First-principles data

Calculations on structurally amorphous Ni36Al24N40 (rapid quench from the liquid, moments initialised ferromagnetically) with PBEsol (remark: some light atoms bonded to each other; its elements have begun to separate, so it may depend on the cell's size; not fully relaxed; a learned potential made the glass) yield a typical distance from Al to the nearest Al of 2.73 Å, a typical distance from Al to the nearest Ni of 2.57 Å, a typical distance from Al to the nearest N of 1.86 Å, a typical distance from Ni to the nearest Ni of 2.39 Å, a typical distance from Ni to the nearest N of 1.84 Å and a typical distance from N to the nearest N of 2.75 Å.

Calculations on antisite disorder in YAl [Cmcm] (long-range order parameter 0.75, where 1 is ordered and 0 random) with PBEsol (remark: even the perfect host changes shape in PBEsol, so it may not keep this structure; the lattice partly rebuilt itself on relaxing; a cell changed shape, which a film might not allow) yield a typical distance from Al to the nearest Al of 2.68 Å, a typical distance from Al to the nearest Y of 3.01 Å and a typical distance from Y to the nearest Y of 3.34 Å.